DFT results

a mean-field microkinetic model on optB88-vdW//rev-vdW-DF2 (worse than guessing on published processes) run on Mo thermal ALD on Mo(111) with MoCl4 as the precursor and N2H4 as the co-reactant, doses: 10 Pa for 2 s then 100 Pa for 10 s, with 5 s purges (remark: this model missed its lab check; saturation is unsure, as dense layers rebuild the surface) finished: onset temperature of the ALD window in a scan from 50 to 400 °C = 350 °C, maximum ALD window temperature in a 50–400 °C scan = 400 °C
a mean-field microkinetic model on rev-vdW-DF2 (worse than guessing on published processes) run on thermal Ru ALD on Ru(0001) using Ru(C6H6)(chd) followed by H2O, doses: 10 Pa for 2 s then 100 Pa for 10 s, with 5 s purges, chd: 1,3-cyclohexadiene (remark: this model missed its lab check; the model has no sink for the precursor's carbon, so any that stays limits growth; rests on which adsorbates are assumed to crowd each other; the precursor may go on decomposing, so the real window may end far lower; the film may be impure; near this end, growth that counts as self-limited may still rise with the dose) finished: onset temperature of the ALD window in a scan from 50 to 400 °C = 300 °C
a mean-field microkinetic model on r2SCAN+rVV10//rev-vdW-DF2 (worse than guessing on published processes) run on thermal ALD of Rh on Rh(111) from Rh(CH2CHCH2)(CO)2, then O3, doses: 10 Pa for 2 s then 100 Pa for 10 s, with 5 s purges (remark: this model missed its lab check; depends on steps whose barriers are unknown; the model has no sink for the precursor's carbon, so any that stays limits growth; the slab's lower magnetic state isn't used) finished: onset temperature of the ALD window in a scan from 50 to 400 °C = 225 °C
a mean-field microkinetic model on r2SCAN+rVV10//rev-vdW-DF2 (worse than guessing on published processes) run on thermal ALD of NbSi2 on Si-terminated NbSi2(10-12) using Nb(CH3)3Cl2, SiH4 and H2 in sequence, doses: 10 Pa for 2 s then 100 Pa for 10 s then 100 Pa for 10 s, with 5 s purges (remark: this model missed its lab check; the model has no sink for the precursor's carbon, so any that stays limits growth; some by-products' volatility is assumed; saturation is unsure, as dense layers rebuild the surface) finished: onset temperature of the ALD window in a scan from 50 to 400 °C = 150 °C
a mean-field microkinetic model on r2SCAN+rVV10//rev-vdW-DF2 (worse than guessing on published processes) run on thermal ALD of Ni2Si on Ni-terminated δ-Ni2Si(100) (axes b < a < c) from NiCp(NO), then SiHCl3, then H2, doses: 10 Pa for 2 s then 100 Pa for 10 s then 100 Pa for 10 s, with 5 s purges (remark: this model missed its lab check; the precursor already loosens a ligand as it lands; the model has no sink for the precursor's carbon, so any that stays limits growth; some by-products' volatility is assumed; a dose's limit may be the assumed depth at some temperatures) finished: onset temperature of the ALD window in a scan from 50 to 400 °C = 175 °C
a mean-field microkinetic model on optB88-vdW//rev-vdW-DF2 (worse than guessing on published processes) run on thermal ALD of RhSi on Si-terminated MnP-type RhSi(011) (axes b < a < c) from Rh(acac)3, then SiH4, then H2, doses: 10 Pa for 2 s then 100 Pa for 10 s then 100 Pa for 10 s, with 5 s purges, acac: acetylacetonate (remark: this model missed its lab check; growth from the precursor alone may be false; the model has no sink for the precursor's carbon, so any that stays limits growth) finished: onset temperature of the ALD window in a scan from 50 to 400 °C = 325 °C
a mean-field microkinetic model on optB88-vdW//rev-vdW-DF2 (worse than guessing on published processes) run on Ir thermal ALD on Ir(111) with IrCl3 as the precursor and Si2H6 as the co-reactant, doses: 10 Pa for 2 s then 100 Pa for 10 s, with 5 s purges (remark: this model missed its lab check; some by-products' volatility is assumed) finished: onset temperature of the ALD window in a scan from 50 to 400 °C = 175 °C, maximum ALD window temperature in a 50–400 °C scan = 250 °C
a mean-field microkinetic model on r2SCAN+rVV10//rev-vdW-DF2 (worse than guessing on published processes) run on thermal ALD of WSi2 on Si-terminated tetragonal WSi2(112) using WF6 and then Si3H8, doses: 10 Pa for 2 s then 100 Pa for 10 s, with 5 s purges (remark: this model missed its lab check; some by-products' volatility is assumed; saturation is unsure, as dense layers rebuild the surface; a dose's limit may be the assumed depth at some temperatures) finished: onset temperature of the ALD window in a scan from 50 to 400 °C = 350 °C, maximum ALD window temperature in a 50–400 °C scan = 400 °C
a mean-field microkinetic model on rev-vdW-DF2 (worse than guessing on published processes) run on three-pulse thermal ALD process for IrAl with IrF6 first, Al(CH3)3 second and H2 third on Al- and Ir-co-terminated IrAl(110), doses: 10 Pa for 2 s then 100 Pa for 10 s then 100 Pa for 10 s, with 5 s purges (remark: this model missed its lab check; some by-products' volatility is assumed; saturation is unsure, as dense layers rebuild the surface; rests on which adsorbates are assumed to crowd each other; the precursor may go on decomposing, so the real window may end far lower; the film may be impure; by-products leave only because the model's crowding weakens their binding; near this end, the outcome rests on a by-product's vapour pressure, which is very unsure; near this end, the cycles swing, perhaps falsely, and their mean is taken) finished: onset temperature of the ALD window in a scan from 50 to 400 °C = 375 °C
a mean-field microkinetic model on optB88-vdW//rev-vdW-DF2 (worse than guessing on published processes) run on thermal ALD of CoSi2 on Si-terminated CoSi2(111) from Co(tmeda)Cl2, then SiH4, then H2, doses: 10 Pa for 2 s then 100 Pa for 10 s then 100 Pa for 10 s, with 5 s purges, tmeda: tetramethylethylenediamine (remark: this model missed its lab check; growth from the precursor alone may be false; the precursor already loosens a ligand as it lands; the model has no sink for the precursor's carbon, so any that stays limits growth; some by-products' volatility is assumed; saturation is unsure, as dense layers rebuild the surface; a dose's limit may be the assumed depth at some temperatures) finished: onset temperature of the ALD window in a scan from 50 to 400 °C = 100 °C
a mean-field microkinetic model on optB88-vdW//rev-vdW-DF2 (worse than guessing on published processes) run on thermal ALD of MoSi2 on Si-terminated tetragonal MoSi2(112) using MoF6 and then SiH3N(CH3)2, doses: 10 Pa for 2 s then 100 Pa for 10 s, with 5 s purges (remark: this model missed its lab check; some by-products' volatility is assumed; saturation is unsure, as dense layers rebuild the surface; a dose's limit may be the assumed depth at some temperatures) finished: onset temperature of the ALD window in a scan from 50 to 400 °C = 200 °C, maximum ALD window temperature in a 50–400 °C scan = 300 °C
a mean-field microkinetic model on optB88-vdW//rev-vdW-DF2 (worse than guessing on published processes) run on IrSi deposition on the Si-terminated (011) face of IrSi (indexed with b < a < c) by thermal ALD with successive exposures to IrCl(CO)3 and SiH3CH3, doses: 10 Pa for 2 s then 100 Pa for 10 s, with 5 s purges (remark: this model missed its lab check; growth from the precursor alone may be false; the model has no sink for the precursor's carbon, so any that stays limits growth; some by-products' volatility is assumed; a dose's limit may be the assumed depth at some temperatures) finished: onset temperature of the ALD window in a scan from 50 to 400 °C = 275 °C
a mean-field microkinetic model on rev-vdW-DF2 (worse than guessing on published processes) run on thermal ALD of PtSi on Si-terminated PtSi(011) (axes b < a < c) from PtF6, then Si2H6, doses: 10 Pa for 2 s then 100 Pa for 10 s, with 5 s purges (remark: this model missed its lab check; some by-products' volatility is assumed; saturation is unsure, as dense layers rebuild the surface; rests on which adsorbates are assumed to crowd each other; the precursor may go on decomposing, so the real window may end far lower; by-products leave only because the model's crowding weakens their binding; a dose's limit may be the assumed depth at some temperatures; near this end, the outcome rests on a by-product's vapour pressure, which is very unsure) finished: onset temperature of the ALD window in a scan from 50 to 400 °C = 100 °C
a mean-field microkinetic model on r2SCAN+rVV10//rev-vdW-DF2 (worse than guessing on published processes) run on thermal ALD CoAl film deposited by pulsing Co(Me-amd)2 first, Al(CH3)2Cl second and H2 third onto CoAl(110) terminated by both Al and Co, doses: 10 Pa for 2 s then 100 Pa for 10 s then 100 Pa for 10 s, with 5 s purges, Me-amd: N,N'-dimethylacetamidinate (remark: this model missed its lab check; the model has no sink for the precursor's carbon, so any that stays limits growth; the precursor may be bound too weakly, as this method favours another spin; the slab's lower magnetic state isn't used) finished: onset temperature of the ALD window in a scan from 50 to 400 °C = 300 °C